DFT results

## Mn2FeGe, film, in (110) orientation,, about 8 Å thick
PBEsol+DMFT results
largest lasting moment of a d shell in the paramagnet: 2.968 μB
largest instantaneous moment of a d shell: 3.261 μB

## Ni7Si3 (C2/m)
PET-OMat-S (machine-learned potential) results
volume: 10.9 Å³ per atom

## V3Sn5Ge (C2, no. 5)
PET-OMat-S (machine-learned potential) results
shear modulus (Hill average): 52.16 GPa
Young's modulus (Hill average): 131.3 GPa
highest zone-centre vibration of the computed cell: 232.2 cm⁻¹
energy of mixing from VGe2 and VSn2 in the P6222 structure: 27.94 meV/atom
Poisson's ratio (Hill average): 0.259
longitudinal speed of sound in a polycrystal: 4.485 km/s

## Pb2Si7C (Cm, no. 8)
r²SCAN results
density of states within about 0.4 eV of the Fermi level: 0.149 states/eV per atom

## TiCo2Se3 (P21/m, no. 11)
HSE results
density of states within about 0.4 eV of the Fermi level: 0.169 states/eV per atom
spin polarisation near the Fermi level: -90.36 %
largest spin moment on one atom: 2.065 μB

## bismuth sulfide (P-1, no. 2), silicon dopant on a bismuth site (site 2 of 3), 1 in 12
r2SCAN+D3(BJ) results
theoretical widest gap near the Fermi level: 1.049 eV
theoretical gap between filled and empty levels: 0.000 eV
measured: undoped Bi2S3 (Pnma): band gap = 1.3 eV (298 K)

## Sc6PtCu5 (Cmmm, no. 65)
PET-OMat-S (machine-learned potential) results
shear modulus (Hill average): 37.03 GPa
Young's modulus (Hill average): 97.95 GPa
Poisson's ratio (Hill average): 0.323
longitudinal speed of sound in a polycrystal: 4.756 km/s
transverse speed of sound in a polycrystal: 2.434 km/s
elastic Debye temperature: 313.7 K

## V3Mo (Cmcm, no. 63), (001) surface plane, 8.6 Å film
r²SCAN results
theoretical band gap: 0.00 eV